First-principles data

AlFeLa2O6 [R-3, no. 148], under biaxial strain of +0.8% in the (0001) plane by PBEsol (remark: doubtful: the cell may not be fully relaxed) → length of lattice vector c 13.10 Å, density 6.860 g/cm^3, average nearest-neighbor distance 2.008 Å, shortest Al nearest-neighbour distance 1.890 Å, longest Al–X distance (X = first-shell neighbor) 1.890 Å, out-of-plane strain ε_⊥ for the (0001) orientation 0.823 %
InAlN2 [P3m1] by r2SCAN → static relative permittivity 10.1
NbTi2Ge6 [C222, no. 21] by TPSS → DOS near E_F (about ±0.2 eV) 0.339 states/eV per atom
ZnNi4 [R-3m, no. 166], under uniaxial strain of -0.8% in the [0001] direction by PBE → mean lateral strain ε_lat 0.216 %